1. LiCaHg (P-6m2), wavelength: 633, thickness: 10: PBEsol color coordinate a* -1, b* (yellowness/blueness) 7, C*ab 7, solar absorption efficiency of a flat surface 22 %, visible light transmission (VLT) at 10 nm film thickness 58 %, spectral width of the hyperbolic region 0.00 eV
2. Li2SbTe5 (P4/mmm), wavelength: 800, thickness: 10: PBEsol color coordinate a* -1, b* (yellowness/blueness) 5, C*ab 5, solar absorption efficiency of a flat surface 23 %, visible light transmission (VLT) at 10 nm film thickness 40 %, spectral width of the hyperbolic region 0.00 eV
3. Mg2P (Fm-3m), wavelength: 532, thickness: 10: PBEsol color coordinate a* -18, b* (yellowness/blueness) 52, C*ab 55, solar absorption efficiency of a flat surface 34 %, visible light transmission (VLT) at 10 nm film thickness 58 %, spectral width of the hyperbolic region 0.00 eV
4. LiSrTl (P63/mmc), wavelength: 300, thickness: 10: PBEsol color coordinate a* -1, b* (yellowness/blueness) 17, C*ab 17, solar absorption efficiency of a flat surface 36 %, visible light transmission (VLT) at 10 nm film thickness 50 %, spectral width of the hyperbolic region 0.00 eV
5. LiMgGe (F-43m), wavelength: 300, thickness: 10: PBEsol color coordinate a* 33, b* (yellowness/blueness) -25, C*ab 41, solar absorption efficiency of a flat surface 43 %, visible light transmission (VLT) at 10 nm film thickness 81 %, spectral width of the hyperbolic region 0.00 eV
6. Ra3Au (Immm), wavelength: 633, thickness: 10: r²SCAN color coordinate a* -2, b* (yellowness/blueness) -2, C*ab 3, solar absorption efficiency of a flat surface 40 %, visible light transmission (VLT) at 10 nm film thickness 44 %, spectral width of the hyperbolic region 0.00 eV